## sinoite (disilicon dinitride oxide), O-B pair (O<sub>N</sub>–B<sub>Si</sub>), charge -1, spin 1/2, about C1 symmetry, nucleus: Si with 1 O at 1.64 Å, 3 N at 1.71 to 1.78 Å and 1 B at 2.27 Å, 2.27 Å from the atom with the most spin
DFT-HSE06 results
remark: this charge is never the stable one; the isotropic part lacks core polarization
²⁹Si principal hyperfine coupling constant (smallest in magnitude): 6.79 MHz
²⁹Si A-tensor principal component of second-largest magnitude: 7.65 MHz
largest-magnitude principal value of the ²⁹Si hyperfine tensor: -28.2 MHz